First-principles data

compound  functional  remark  reaction energy E_rxn, non-interacting separate adsorbates [eV]
cyclo[C(CCH)CHCH(O)CHCH]_ad + O_ad → cyclo[C(CC)CHCH(O)CHCH]_ad + OH_ad on the (10-11) surface of Ru  optB88-vdW//rev-vdW-DF2  not checked against measurements  0.51
the reaction Al(CH3)3Cl* → Al(CH3)3* + Cl* on Al-terminated γ-TiAl(110)  optB88-vdW//rev-vdW-DF2  this method puts whole depositions too far uphill  -0.10
CH3F(ads) → CH3(ads) + F(ads) on Ni-terminated δ-Ni2Si(100) (axes b < a < c)  r2SCAN+rVV10//rev-vdW-DF2  not checked against measurements  -1.41
surface reaction MoNCl3(ads) → MoCl3(ads) + N(ads) on the Mo/N termination of β-Mo2N(001)  RPBE//rev-vdW-DF2  this method puts whole depositions too far uphill  0.57
NH2NH(ads) → NH2(ads) + NH(ads) on ε-TaN(10-11) (N termination)  rev-vdW-DF2  not checked against measurements  -2.94
the reaction SiH3OCH3* → CH3O* + SiH3* on Si-terminated TaSi2(10-12)  RPBE//rev-vdW-DF2  not checked against measurements  -0.37
decomposition of surface-bound C2H2 to 2 surface-bound CH fragments on the Cu(111) facet  rev-vdW-DF2  not checked against measurements  1.83
splitting of CH3C(CH2)N* into CH3CN* + CH2* on the mixed nickel/silicon-terminated NiSi(111) surface  r2SCAN+rVV10//rev-vdW-DF2  not checked against measurements  0.00